Relaxed structures from a DFT study of amorphous Cu2Al3; melt-quenched

They can include metastable forms, forms that only their symmetry keeps from distorting, and reference structures, such as a clean host or a free molecule. Many lattices were held, and may come from another functional. Learned potentials proposed many of the starting structures, and made any amorphous part.

A cell of the glass (84 Al and 56 Cu atoms), relaxed in PBEsol with its volume free:
140
Lattice="12.5967 0 0 0 12.5967 0 0 0 12.5967" pbc="T T T"
Al 8.573 3.202 0.144
Al 0.477 1.557 0.253
Al 1.014 5.763 0.377
Cu 4.066 1.509 0.661
Al 10.841 4.8 0.74
Cu 11.024 7.368 0.746
Al 8.903 8.662 0.793
Cu 10.936 0.089 0.853
Al 4.673 4.104 0.881
Cu 7.048 4.949 0.883
Al 8.645 11.256 0.884
Al 5.136 11.52 0.85
Cu 8.431 1.002 1.294
Al 2.507 12.237 1.386
Al 3.697 6.824 1.479
Al 6.566 7.302 1.498
Al 3.223 9.5 1.466
Al 11.198 10.1 1.498
Al 0.731 8.104 1.759
Al 6.253 2.086 1.894
Cu 0.261 3.649 1.866
Cu 9.007 6.395 1.932
Al 10.618 2.338 2.042
Cu 6.984 9.74 2.036
Cu 2.644 4.592 2.105
Cu 0.936 10.504 2.055
Cu 2.088 1.919 2.255
Al 0.16 0.204 2.658
Al 8.512 4.103 2.672
Cu 4.367 0.414 2.88
Al 6.931 12.098 2.898
Al 0.691 5.775 3.105
Cu 4.815 10.545 3.14
Cu 4.283 2.901 3.159
Al 10.671 7.917 3.153
Cu 10.902 4.615 3.25
Cu 6.795 5.868 3.397
Al 10.216 12.524 3.376
Al 5.053 8.102 3.499
Al 9.163 10.173 3.552
Al 8.329 1.73 3.677
Cu 7.959 8.084 3.668
Cu 2.678 7.33 3.839
Al 4.314 5.348 3.885
Al 2.361 10.211 3.997
Al 12.062 10.447 4.131
Cu 0.334 8.155 4.243
Al 2.079 3.425 4.268
Al 6.4 3.691 4.34
Al 12.179 2.56 4.407
Al 1.967 0.706 4.586
Al 9.042 6.085 4.555
Al 6.638 10.121 4.835
Al 5.734 0.961 4.864
Al 11.661 6.214 5.113
Cu 3.895 11.851 5.079
Cu 12.156 0.137 5.218
Cu 7.971 12.287 5.219
Cu 10.001 1.309 5.505
Cu 4.312 9.397 5.538
Al 10.107 3.853 5.577
Al 1.783 5.651 5.642
Al 6.601 7.063 5.59
Cu 4.091 6.871 5.978
Al 1.957 8.365 6.033
Al 8.832 8.722 6.008
Al 10.125 11.306 6.046
Cu 3.63 4.133 6.112
Al 7.94 2.426 6.169
Cu 5.602 2.793 6.528
Cu 8.007 4.877 6.543
Al 11.613 8.745 6.485
Cu 12.21 4.465 6.738
Al 3.713 1.126 6.757
Al 2.43 11.006 6.914
Cu 1.247 0.624 7.125
Cu 6.409 9.058 7.107
Al 5.642 5.191 7.226
Al 10.191 6.388 7.235
Al 5.13 11.203 7.194
Cu 6.654 0.588 7.287
Al 11.717 1.956 7.255
Al 1.616 3.116 7.284
Al 12.346 11.239 7.389
Al 7.872 11.02 7.641
Al 0.425 6.584 7.704
Cu 7.818 7.105 7.776
Al 9.163 1.033 7.976
Al 3.63 8.804 8.038
Cu 0.972 9.132 8.123
Al 3.116 5.958 8.183
Al 4.122 3.246 8.437
Al 9.38 3.906 8.457
Al 6.833 2.694 8.673
Cu 5.441 7.216 8.679
Al 9.42 8.877 8.693
Al 12.066 4.335 9.15
Cu 2.806 1.312 9.158
Cu 11.672 7.917 9.244
Al 10.199 11.562 9.173
Al 5.158 0.506 9.277
Cu 3.717 11.052 9.341
Al 7.232 5.448 9.486
Al 5.876 9.603 9.454
Al 1.236 12.092 9.473
Cu 10.765 2.113 9.576
Cu 9.515 6.375 9.568
Cu 7.594 0.064 9.685
Cu 12.189 10.361 9.912
Al 0.582 1.994 10.029
Cu 4.75 5.049 9.956
Al 2.143 4.204 10.142
Al 1.374 6.909 10.169
Cu 7.581 7.879 10.315
Cu 8.432 2.408 10.409
Al 1.944 9.637 10.394
Al 3.995 7.711 10.592
Al 8.203 10.358 10.749
Cu 11.756 0.216 10.937
Cu 10.072 4.277 10.873
Al 4.089 2.518 11.054
Al 11.499 6.249 11.11
Cu 9.984 8.371 11.112
Cu 5.849 11.435 11.082
Al 6.434 3.701 11.317
Al 3.287 12.45 11.39
Al 9.306 0.376 11.468
Cu 12.592 3.931 11.609
Cu 3.978 9.967 11.709
Al 5.864 6.316 11.792
Al 12.387 8.726 11.791
Cu 10.497 10.743 11.757
Al 6.596 1.016 11.942
Cu 3.28 5.66 11.926
Al 8.729 6.198 11.983
Cu 10.755 2.284 12.126
Al 6.213 9.073 12.182
Cu 2.227 7.999 12.304
Al 0.534 11.361 12.315
Cu 2.243 3.352 12.581

A cell of the glass (84 Al and 56 Cu atoms), relaxed in PBEsol with its volume free:
140
Lattice="12.5888 0 0 0 12.5888 0 0 0 12.5888" pbc="T T T"
Cu 8.531 5.552 0.021
Al 1.513 9.593 0.109
Al 10.563 4.064 0.241
Al 7.379 9.471 0.177
Al 7.999 2.988 0.355
Al 12.372 11.828 0.437
Cu 10.077 0.428 0.519
Cu 4.493 5.779 0.492
Cu 3.884 1.342 0.774
Al 2.089 5.122 0.767
Al 10.028 8.928 0.798
Cu 0.222 3.617 1.059
Al 0.216 7.413 1.229
Al 6.343 0.979 1.269
Cu 1.209 1.202 1.263
Cu 10.609 6.361 1.337
Cu 8.047 11.636 1.327
Cu 12.222 9.765 1.706
Al 6.494 4.974 1.829
Cu 2.765 7.305 1.752
Cu 3.669 9.624 1.8
Cu 1.79 11.367 1.862
Al 8.309 7.156 1.953
Cu 6.008 10.326 2.075
Cu 9.047 4.541 2.206
Al 11.251 1.974 2.285
Al 5.494 7.748 2.32
Al 10.39 11.263 2.332
Al 4.232 12.047 2.342
Al 4.776 2.841 2.491
Al 8.783 0.884 2.773
Cu 7.253 2.832 2.915
Al 3.908 5.33 2.906
Al 8.256 9.684 2.879
Cu 2.831 1.269 3.09
Al 1.31 3.246 3.13
Al 11.51 4.595 3.243
Al 1.575 9.149 3.243
Al 0.469 0.265 3.4
Al 11.142 8.352 3.385
Al 1.385 6.196 3.532
Al 6.641 12.113 3.71
Cu 9.826 6.338 3.848
Cu 9.63 2.854 4.034
Cu 3.59 7.675 4.084
Cu 12.152 10.619 4.112
Al 4.668 10.03 4.164
Cu 2.439 11.502 4.262
Al 8.011 4.749 4.449
Cu 5.827 6.138 4.366
Cu 3.329 3.345 4.482
Al 10.717 0.203 4.605
Al 7.805 7.65 4.58
Al 4.716 1.149 4.703
Cu 12.03 2.372 4.73
Cu 12.004 6.538 5.012
Cu 7.063 9.984 5.031
Al 9.714 10.045 5.207
Al 1.85 1.44 5.318
Al 7.568 1.849 5.255
Al 5.616 3.706 5.299
Cu 8.422 12.153 5.38
Al 3.67 5.629 5.595
Al 0.523 4.446 5.745
Cu 10.41 4.695 5.691
Cu 1.703 7.121 5.826
Al 5.442 8.003 5.938
Al 12.459 8.894 5.882
Al 2.699 9.451 5.863
Al 0.498 11.703 6.103
Al 9.983 7.484 6.159
Cu 10.218 1.96 6.345
Al 3.568 12.035 6.414
Cu 6.001 0.182 6.63
Cu 5.247 10.315 6.627
Al 6.938 5.811 6.663
Al 2.701 3.316 6.939
Al 8.611 3.621 7.121
Al 10.315 11.979 7.15
Al 12.555 2.109 7.266
Al 7.535 10.877 7.366
Cu 8.296 0.925 7.546
Cu 6.407 2.562 7.523
Al 12.334 6.541 7.518
Cu 2.036 0.897 7.744
Al 7.7 8.089 7.844
Cu 9.649 9.647 7.769
Al 4.878 4.462 7.902
Cu 1.549 8.473 7.908
Cu 10.995 3.93 8.007
Al 2.616 6.099 7.967
Al 4.083 8.789 8.144
Al 9.457 5.923 8.217
Al 1.887 10.874 8.236
Al 4.405 1.338 8.321
Cu 0.864 4.299 8.329
Al 12.006 9.933 8.474
Cu 12.387 12.425 8.452
Cu 5.575 6.831 8.562
Al 10.367 1.586 8.84
Cu 7.154 4.736 8.947
Al 5.081 11.14 8.957
Cu 10.678 7.937 9.205
Cu 6.583 0.434 9.295
Al 8.83 11.859 9.444
Al 7.795 2.44 9.744
Al 2.903 3.183 9.666
Cu 11.619 5.721 9.697
Cu 3.011 12.352 9.767
Cu 5.374 3.024 9.93
Cu 3.139 7.489 9.932
Al 1.005 1.196 10.093
Al 0.477 7.861 10.098
Al 8.714 9.124 10.186
Al 11.989 3.461 10.307
Cu 7.921 6.739 10.256
Al 5.904 8.679 10.286
Al 9.293 4.508 10.428
Al 1.642 5.356 10.44
Al 4.523 5.504 10.484
Al 3.064 9.948 10.492
Cu 0.725 11.153 10.557
Cu 6.851 10.957 10.736
Al 11.08 12.368 10.714
Al 4.943 0.742 11.153
Cu 9.774 2.176 11.233
Al 11.414 9.643 11.284
Cu 6.638 4.586 11.46
Al 10.338 6.929 11.491
Cu 9.248 10.928 11.746
Al 7.845 0.484 11.767
Cu 1.861 7.215 12.01
Al 2.069 2.682 12.145
Cu 12.444 5.586 12.11
Al 2.456 12.301 12.161
Al 12.007 1.768 12.277
Al 4.685 3.386 12.331
Al 4.094 8.172 12.312
Al 6.533 6.98 12.354
Al 4.922 10.779 12.39

A cell of the glass (84 Al and 56 Cu atoms), relaxed in PBEsol with its volume free:
140
Lattice="12.6119 0 0 0 12.6119 0 0 0 12.6119" pbc="T T T"
Cu 11.865 3 0.048
Cu 1.968 5.445 0.004
Cu 7.519 11.107 0.021
Al 6.506 3.201 0.185
Al 2.612 10.538 0.171
Al 10.79 0.773 0.302
Cu 12.524 11.535 0.349
Al 8.126 0.971 0.417
Al 2.087 2.931 0.499
Al 10.467 6.137 0.594
Cu 2.173 0.331 0.658
Al 0.326 7.321 0.697
Al 9.818 10.718 0.7
Al 4.679 5.779 0.811
Al 5.502 11.569 1.549
Al 0.264 4.684 1.626
Cu 4.427 3.316 1.664
Cu 7.029 7.315 1.718
Al 4.596 8.71 1.768
Cu 6.132 1.296 1.909
Cu 9.669 8.18 1.906
Cu 2.018 8.872 1.925
Al 0.191 1.688 2.02
Cu 10.544 3.914 2.043
Al 11.961 9.596 1.992
Al 7.413 9.702 2.115
Cu 8.184 2.905 2.153
Cu 6.578 4.861 2.16
Al 2.517 6.427 2.18
Cu 11.099 12.07 2.428
Cu 3.292 11.005 2.492
Al 3.692 0.935 2.632
Al 8.796 5.8 2.735
Al 0.993 11.766 2.665
Al 8.121 12.344 2.813
Cu 11.297 6.141 3.051
Al 10.128 1.671 3.16
Al 2.476 3.505 3.202
Cu 9.59 10.329 3.296
Al 4.568 5.355 3.527
Al 5.813 2.97 3.669
Al 0.636 7.839 3.684
Cu 1.057 5.389 3.874
Cu 8.341 8.207 3.914
Al 6.06 7.667 3.991
Al 5.007 10.187 4.068
Al 11.99 3.533 4.182
Cu 12.151 0.711 4.31
Cu 9.409 3.851 4.267
Al 5.879 0.3 4.389
Cu 7.929 1.78 4.406
Al 3.411 7.792 4.375
Al 10.703 8.388 4.41
Cu 12.08 10.537 4.398
Al 2.031 10.033 4.488
Al 1.925 1.315 4.649
Al 7.234 4.98 4.945
Cu 3.528 12.078 4.859
Al 7.711 10.396 5.033
Cu 9.508 6.275 5.128
Al 10.065 12.018 5.069
Al 12.064 6.241 5.45
Cu 1.602 3.553 5.521
Cu 10.069 1.776 5.789
Al 4.066 3.867 5.792
Cu 5.15 6.231 5.77
Cu 6.047 2.383 6.029
Al 2.209 5.928 6.023
Al 0.899 11.947 6.21
Al 8.094 7.965 6.333
Cu 5.697 11.184 6.283
Al 7.814 0.345 6.39
Al 12.424 1.931 6.441
Al 0.102 8.794 6.414
Al 10.304 4.334 6.501
Al 5.105 8.707 6.459
Cu 8.229 3.147 6.697
Cu 11.397 10.869 6.764
Al 4.554 0.636 6.966
Al 3.256 10.728 6.975
Cu 0.003 4.469 7.099
Al 2.266 1.92 7.34
Al 2.575 8.224 7.305
Al 10.591 6.963 7.446
Al 6.326 4.568 7.546
Al 9.174 10.306 7.534
Cu 8.492 5.73 7.553
Cu 2.359 4.252 7.948
Cu 6.395 7.094 7.855
Cu 6.866 9.589 7.933
Cu 4.567 2.929 8.05
Al 10.285 0.148 8.075
Cu 10.815 2.565 8.138
Al 4.092 6.005 8.053
Cu 11.131 9.056 8.39
Al 6.927 1.77 8.469
Al 0.718 6.284 8.509
Cu 0.268 0.831 8.729
Cu 7.71 12.03 8.678
Al 0.063 10.942 8.861
Al 5.216 11.243 8.919
Cu 10.992 4.971 9
Al 2.631 12.475 8.956
Cu 8.85 8.165 9.078
Cu 0.849 8.641 9.058
Al 8.77 3.772 9.191
Al 0.373 3.314 9.293
Cu 4.779 1.068 9.617
Cu 3.072 7.496 9.691
Al 5.36 8.453 9.679
Al 7.415 6.173 9.862
Al 2.884 9.918 9.871
Al 2.863 2.509 10.064
Al 5.823 3.536 10.179
Al 11.225 7.37 10.225
Al 7.604 10.106 10.249
Al 2.446 5.103 10.261
Al 10.612 2.114 10.508
Al 10.336 9.99 10.514
Cu 11.523 12.294 10.639
Cu 7.865 2.129 10.817
Al 4.932 5.988 10.771
Al 9.094 12.387 10.785
Cu 1.027 7.02 10.932
Cu 1.34 11.66 10.939
Cu 9.538 5.62 10.968
Al 6.398 0.028 11.055
Cu 3.847 11.988 11.14
Al 12.206 5.011 11.272
Al 0.65 1.355 11.412
Al 0.369 9.423 11.464
Cu 3.981 3.91 11.856
Al 5.312 10.115 11.863
Al 3.027 7.874 12.214
Al 8.374 8.376 12.207
Cu 5.716 7.74 12.262
Al 4.353 1.428 12.478
Al 9.357 3.503 12.483
Al 7.532 5.695 12.528
Cu 10.898 8.598 12.492
